Calculated properties

hafnium zirconium niobium nitride HfZr<sub>2</sub>NbN<sub>4</sub> (R3m, no. 160), (11-20) face, film 7.9 angstroms in thickness by HSE06 hybrid DFT -> computed band-gap energy 0.00 eV
nickel germanide Ni<sub>3</sub>Ge<sub>2</sub> (R-3m, no. 166) by HSE06 hybrid DFT -> computed band-gap energy 0.00 eV
ordered Zr<sub>0.5</sub>Ti<sub>0.5</sub>Te<sub>3</sub> (P-1, no. 2) by DFT-LDA -> computed band-gap energy 0.00 eV
ordered Hf<sub>1.5</sub>Zr<sub>0.5</sub>Ni<sub>3</sub> (Cm, no. 8) by HSE06 hybrid DFT -> computed band-gap energy 0.00 eV
Sr-Mg-Ni-Ga compound SrMgNiGa (R3m, no. 160) by HSE12s -> computed band-gap energy 0.00 eV
HfZr3Se8 (R-3m) by HISS+SOC -> computed band-gap energy 1.04 eV
strontium platinum gallium germanide Sr<sub>3</sub>PtGa<sub>3</sub>Ge<sub>2</sub> (P-62m, no. 189), (10-10) face, film 18.6 angstroms in thickness by HSE06 hybrid DFT -> computed band-gap energy 0.00 eV
zirconium tantalum carbide ZrTaC<sub>2</sub> (P4/nmm, no. 129), (0 0 1) face, film 9.1 angstroms in thickness by HSE06 hybrid DFT -> computed band-gap energy 0.00 eV
iridium nickel tin germanide Ir<sub>7</sub>NiSn<sub>3</sub>Ge (Cm, no. 8) by HSEsol -> computed band-gap energy 0.00 eV
strontium calcium germanide SrCaGe (F-43m, no. 216), (1 1 0) face, film 5.2 angstroms in thickness by r2SCAN meta-GGA -> computed band-gap energy 0.41 eV
magnesium hafnium titanium nitride Mg<sub>3</sub>Hf<sub>2</sub>TiN<sub>6</sub> (C2/m, no. 12) by HSE06 hybrid DFT -> computed band-gap energy 1.78 eV
Sc-Ag-Zn-Al compound Sc<sub>4</sub>AgZn<sub>2</sub>Al (R-3m, no. 166), (10-10) face, film 6.8 angstroms in thickness by N12 -> computed band-gap energy 0.00 eV